Calculated properties

crystal, space group, system, theory, Bader atomic charge of sodium in the transition-state configuration [e], magnetic moment of Na at the transition state [μB], transition-state relaxation volume [Å³], minimum Na-Si distance at the transition state [Å], minimum Na-Ni distance at the transition state [Å]
Ni2Si, Pnma, "Na migration by the vacancy mechanism, on Ni's site, paired with a vacancy of Ni, axes b < a < c", DFT (r2SCAN), 0.74, 0, 7.6, 2.53, 2.54